DFT results

Crystal & Space group & Theory & Volume [Å³/atom] \\
\hline
MgRuCo2C & P4/mmm & GGA-PBEsol & 11.3 \\
AgAuNi$_{2}$Sn$_{4}$ & C2/m & BEEF-vdW & 20.9 \\